1. Pb4Bi3 [I-43d]: r²SCAN+rVV10 net magnetization 0.00 μ_B/atom
2. PbTi2Hf3B8 [P-6m2]: DFT-r2SCAN average volume per atom 11.1 Å3/atom
3. SnZrN2 [R3m]: DFT-r2SCAN average volume per atom 16.5 Å3/atom
4. IrScTe [F-43m]: DFT-r2SCAN ΔH_f -1.02 eV per atom
5. Cd2PI [I-42d], temperature: 300: DFT-HSE06 κ_ph at 300 K along the most thermally conductive direction, from the BTE at the HSE06 level 0.62 W/m-K, average isotopically pure lattice thermal conductivity at 300 K (BTE, HSE06) 0.56 W/m-K, fraction of the scattering of heat-carrying phonons arising from four-phonon (4ph) processes in an HSE06 Boltzmann transport calculation at 300 K 27.4 %, phonon mean free path at 50% cumulative lattice thermal conductivity at 300 K (BTE, HSE06) 5.9 nm, κ_L along a at 300 K (HSE06, BTE) 0.52 W/m-K, lattice contribution to the thermal conductivity along b at 300 K (Boltzmann transport, HSE06 hybrid functional) 0.52 W/m-K
6. AlInO3 [R3m]: DFT-r2SCAN ΔH_f -2.54 eV per atom
7. Sn4AlGaRb2(10-1) [P2_1]: DFT-r2SCAN surface energy 0.36 J/m^2
8. Sc2Sn3Te6 [C2/m]: r²SCAN+rVV10 ρ_calc 5.76 g/cm^3, energy relative to competing phases 68 meV per atom, atomization energy per atom 3.82 eV per atom